{"compound": "Ba3SrNb2O9", "space_group": "P-3m1, #164", "system": "Sn-for-Nb substitution, 1 in every 4 substituted", "method": "r²SCAN+D3(BJ)-ATM", "total spin moment per cell [Bohr magnetons]": 1, "maximum spin magnetic moment on a single atom [Bohr magnetons]": 0.311}
{"compound": "monoclinic lanthanum tantalate", "system": "Sn-for-Ta substitution, 25% Sn doping", "method": "r²SCAN+rVV10", "total spin moment per cell [Bohr magnetons]": 1, "maximum spin magnetic moment on a single atom [Bohr magnetons]": 0.191}
{"compound": "YCuPbS3", "space_group": "Pnma", "system": "Bi substituting for Pb, 1 in 8", "method": "r²SCAN+rVV10", "total spin moment per cell [Bohr magnetons]": 1, "maximum spin magnetic moment on a single atom [Bohr magnetons]": 0.288}
{"compound": "Al7As2Sb5", "space_group": "P1, #1", "system": "neutral Sb vacancy (site 4 of 5), 42-site supercell", "method": "DFT-PBEsol", "remark": "doubtful", "total spin moment per cell [Bohr magnetons]": 0.099, "maximum spin magnetic moment on a single atom [Bohr magnetons]": 0.011}
{"compound": "cubic barium zirconate", "system": "Ir-for-Zr substitution, 1 in every 8 substituted", "method": "r²SCAN-L", "total spin moment per cell [Bohr magnetons]": 1, "maximum spin magnetic moment on a single atom [Bohr magnetons]": 0.576}
{"compound": "Bi3TaO7", "space_group": "C2221, #20", "system": "Mo-for-Ta substitution, 1 in every 4 substituted", "method": "DFT-r2SCAN", "total spin moment per cell [Bohr magnetons]": 1}
{"compound": "Sc2Zn2O5", "space_group": "R3m, #160", "system": "Pb-for-Sc substitution (5-fold site), 1 in every 8 substituted", "method": "DFT-r2SCAN", "total spin moment per cell [Bohr magnetons]": 0.998, "maximum spin magnetic moment on a single atom [Bohr magnetons]": 0.216}
{"compound": "Cs2CaCl2I2", "space_group": "I4/mmm, #139", "system": "Se-for-I substitution, 1 in every 10 substituted", "method": "DFT-PBEsol", "total spin moment per cell [Bohr magnetons]": 1, "maximum spin magnetic moment on a single atom [Bohr magnetons]": 0.681}
{"compound": "MgZrTiO5", "space_group": "Cm, #8", "system": "neutral Zr vacancy (site 2 of 2), 48-site supercell", "method": "DFT-PBEsol", "total spin moment per cell [Bohr magnetons]": 4, "maximum spin magnetic moment on a single atom [Bohr magnetons]": 0.522}
{"compound": "La2MoO6", "space_group": "P21/c, #14", "system": "neutral Mo vacancy, 36-site supercell", "method": "DFT-PBEsol", "total spin moment per cell [Bohr magnetons]": 6, "maximum spin magnetic moment on a single atom [Bohr magnetons]": 1.144}
{"compound": "CsCrTe2", "space_group": "R3m", "system": "neutral Te vacancy (site 1 of 2), 28-atom cell", "method": "DFT (LDA)", "total spin moment per cell [Bohr magnetons]": 23, "maximum spin magnetic moment on a single atom [Bohr magnetons]": 3.805}
{"compound": "wurtzite cadmium sulfide", "system": "Zr-for-Cd substitution, 1 in every 18 substituted", "method": "DFT (LDA)", "remark": "doubtful: the moment doesn't fit the electron count, so bands are partly filled on this k-mesh", "total spin moment per cell [Bohr magnetons]": 1.745, "maximum spin magnetic moment on a single atom [Bohr magnetons]": 0.975}
{"compound": "Sc7CoCl12", "space_group": "R-3", "system": "neutral Cl interstitial, 40-atom cell", "method": "DFT (LDA)", "remark": "doubtful: the moment doesn't fit the electron count, so bands are partly filled on this k-mesh", "total spin moment per cell [Bohr magnetons]": 0.691, "maximum spin magnetic moment on a single atom [Bohr magnetons]": 0.107}
{"compound": "Föppl-structure lithium peroxide", "system": "Cu-for-Li substitution (site 2 of 2), 25% Cu doping", "method": "r²SCAN+SOC", "total spin moment per cell [Bohr magnetons]": 1.996, "maximum spin magnetic moment on a single atom [Bohr magnetons]": 0.720, "magnitude of the largest atomic orbital magnetic moment [Bohr magnetons]": 0.032}
{"compound": "AuAgF6", "space_group": "P312", "system": "neutral Cu interstitial, 24-atom cell", "method": "vdW-DF", "remark": "doubtful", "total spin moment per cell [Bohr magnetons]": 0.000, "maximum spin magnetic moment on a single atom [Bohr magnetons]": 0.001}
{"compound": "Ba3PtO4", "space_group": "I4/mmm, #139", "system": "Fe-for-Pt substitution, 1 in every 4 substituted", "method": "mBEEF", "total spin moment per cell [Bohr magnetons]": 2.002, "maximum spin magnetic moment on a single atom [Bohr magnetons]": 1.919}
{"compound": "CdHgZn2S4", "space_group": "Pm, #6", "system": "Cu-for-Cd substitution, 1 in every 4 substituted", "method": "r²SCAN+rVV10", "total spin moment per cell [Bohr magnetons]": 0.993, "maximum spin magnetic moment on a single atom [Bohr magnetons]": 0.364}
{"compound": "CaGeO3 wollastonite", "space_group": "P-1", "system": "Cd substituting for Ge (site 2 of 3), 1 in 6", "method": "DFT-PBEsol", "total spin moment per cell [Bohr magnetons]": 2}
{"compound": "P4N3Cl11", "space_group": "R3, #146", "system": "O-for-N substitution, 1 in every 6 substituted", "method": "DFT-r2SCAN", "total spin moment per cell [Bohr magnetons]": 1, "maximum spin magnetic moment on a single atom [Bohr magnetons]": 0.215}
{"compound": "M-type lutetium tantalate", "system": "Ca-for-Ta substitution, 1 in every 4 substituted", "method": "BEEF-vdW", "total spin moment per cell [Bohr magnetons]": 3, "maximum spin magnetic moment on a single atom [Bohr magnetons]": 0.519}
{"compound": "orthorhombic perovskite YGaO3", "system": "Ti-for-Y substitution, 1 in every 8 substituted", "method": "DFT-r2SCAN", "total spin moment per cell [Bohr magnetons]": 1, "maximum spin magnetic moment on a single atom [Bohr magnetons]": 0.822}
{"compound": "2H-WTe2", "space_group": "P63/mmc", "system": "Pb substituting for W, 1 in 8", "method": "DFT-r2SCAN", "remark": "doubtful: the moment doesn't fit the electron count, so bands are partly filled on this k-mesh", "total spin moment per cell [Bohr magnetons]": 1.458, "maximum spin magnetic moment on a single atom [Bohr magnetons]": 0.388}
{"compound": "SrAl4O7", "space_group": "C2/c", "system": "Zr substituting for Al (site 1 of 2), 1 in 8", "method": "r²SCAN+rVV10", "total spin moment per cell [Bohr magnetons]": 1}
{"compound": "CsRbCa2Bi2", "space_group": "P4mm, #99", "system": "neutral Bi vacancy (site 1 of 2), 24-site supercell", "method": "DFT (LDA)", "total spin moment per cell [Bohr magnetons]": 0.955, "maximum spin magnetic moment on a single atom [Bohr magnetons]": 0.104}
{"compound": "TaOCl2Br", "space_group": "C2/m, #12", "system": "neutral Br vacancy, 30-site supercell", "method": "rVV10", "total spin moment per cell [Bohr magnetons]": 1, "maximum spin magnetic moment on a single atom [Bohr magnetons]": 0.193}
{"compound": "CuPN2", "space_group": "I-42d, #122", "system": "Fe-for-Cu substitution, 1 in every 8 substituted", "method": "DFT-PBEsol", "total spin moment per cell [Bohr magnetons]": 3, "maximum spin magnetic moment on a single atom [Bohr magnetons]": 2.425}
{"compound": "Fe-langasite Ba3Fe3Si2TaO14", "system": "neutral antisite Ta on the Si sublattice, 46-site supercell", "method": "DFT-r2SCAN", "remark": "not the ground state", "total spin moment per cell [Bohr magnetons]": 29, "maximum spin magnetic moment on a single atom [Bohr magnetons]": 3.849}
{"compound": "cadmium oxide (CdO)", "space_group": "Pmmn, #59", "system": "neutral Cd vacancy (site 1 of 2), 24-site supercell", "method": "DFT-r2SCAN", "total spin moment per cell [Bohr magnetons]": 2, "maximum spin magnetic moment on a single atom [Bohr magnetons]": 0.666}
{"compound": "NaFeAlH6", "space_group": "P312, #149", "system": "neutral Fe vacancy, 72-site supercell", "method": "r²SCAN+rVV10", "remark": "doubtful: the run may have ended in a false, metastable or unconverged electronic or spin state", "total spin moment per cell [Bohr magnetons]": 2, "maximum spin magnetic moment on a single atom [Bohr magnetons]": 0.365}
{"compound": "In5GaP2Sb4", "space_group": "Pmm2, #25", "system": "Mg-for-In substitution (site 4 of 5), 1 in every 10 substituted", "method": "DFT-r2SCAN", "remark": "doubtful", "total spin moment per cell [Bohr magnetons]": 0.254, "maximum spin magnetic moment on a single atom [Bohr magnetons]": 0.055}
{"compound": "KAuTe", "space_group": "P63/mmc, #194", "system": "Sb-for-Te substitution, 1 in every 8 substituted", "method": "DFT (LDA)", "remark": "doubtful", "total spin moment per cell [Bohr magnetons]": 0.333, "maximum spin magnetic moment on a single atom [Bohr magnetons]": 0.034}
{"compound": "silver aluminum telluride (AgAlTe2)", "space_group": "I-42d, #122", "system": "vanadium-for-Al substitution, 1 in every 8 substituted", "method": "DFT-PBEsol", "total spin moment per cell [Bohr magnetons]": 2, "maximum spin magnetic moment on a single atom [Bohr magnetons]": 1.946}